First-principles data

* CuSc3Mg3Ge2(10-10) surface (space group P-62m, #189), 6.0 Å thick film: r2SCAN computed E_gap 0.00 eV
* InCdAgSe3(010) surface (space group Cm, #8), 8.5 Å thick film: HSE06 computed E_gap 1.97 eV